Computed values

crystal	symmetry	system	theory	remark	result
rhombohedral Ge5Te6	R-3m	-	r2SCAN+rVV10	-	G 10 GPa; modulus of elasticity 29 GPa
Cu2Ni3Se8	C2/m	gap: HSE06, wavelength: 193, period: 100, width: 30, height: 150	an index that was given by hand	with an index that was given by hand	extinction ratio of the wire-grid polariser at a wavelength of 193 nm 20.1 dB; wire grid polarizer transmission (193 nm) 27 %; 193 nm refractive index (RI) of the film 1.64; k (film, λ = 193 nm) 1.41
hexagonal LaCo3Ga2	P6/mmm	-	r2SCAN	-	cell volume per atom 15.5 Å^3/atom
orthorhombic Zr2Se	Pnnm	-	r2SCAN+rVV10	-	enthalpy of formation -1.09 eV atom⁻¹
orthorhombic ScGe2	Cmcm	-	r2SCAN	-	electrical resistivity of a square nanowire 8 nm wide at 300 K (r2SCAN, with any SOC correction) 24.4 μΩ·cm; Drude relaxation time at 300 K (r2SCAN, with any spin-orbit correction) 8.1 fs; electrical resistivity due to phonon scattering at 77 K in the Ziman approximation, using r2SCAN with any correction for spin-orbit interaction 2.95 μΩ·cm; ħω_p (r2SCAN, incl. any SOC correction) 5.58 eV; temperature coefficient of the phonon-limited resistivity at 300 K (r2SCAN, with any spin-orbit correction) 0.363 % per K; resistivity anisotropy ρ_max/ρ_min (r2SCAN, with any spin-orbit correction) 2.43
CdCo2O4	Fd-3m	temperature: 300, mass of: Cd, mass: 65.4	Boltzmann equation in r2SCAN, with Cd's mass set to 65.4	-	directionally averaged κL at 300 K from the r2SCAN phonon BTE with one element's mass altered 25.57 W/(m·K); largest principal value of the r2SCAN BTE lattice thermal conductivity tensor at 300 K with the mass of one element artificially altered 25.57 W/(m·K); lattice thermal conductivity along the least conductive direction at 300 K (BTE, r2SCAN, one element's atomic mass modified) 25.57 W/(m·K); lattice thermal conductivity anisotropy κ_max/κ_min at 300 K with one element's mass changed (BTE, r2SCAN) 1.00; r2SCAN BTE isotope-pure κph at T = 300 K, averaged over directions, with one element assigned a different mass 25.93 W/(m·K); mean phonon Γ/ω at 300 K (r2SCAN BTE, atomic mass of one species altered) 0.51 %
orthorhombic YFe5B2	Immm	-	r2SCAN	-	incompressibility 169 GPa
cubic La3Cu3Sb4	I-43d	-	r2SCAN	-	G 49 GPa; modulus of elasticity 120 GPa
tetragonal AgIn2PSe2	I-4m2	-	HSE06 with spin-orbit coupling where it matters, over all directions	-	me* 0.10 m_0
orthorhombic TaRh2 (013)	Pnma	-	r2SCAN	-	E_vac − EF 4.87 eV
orthorhombic MnFeB3 (151)	Cmcm	-	r2SCAN	-	E_vac − EF 4.64 eV
trigonal ZnSnN2	P3m1	-	HSE06	-	calculated smallest direct gap 2.05 eV; calculated band gap including spin-orbit coupling 1.77 eV; mass per unit volume 7.27 g/cm³; energy relative to the most stable decomposition products 172 meV/atom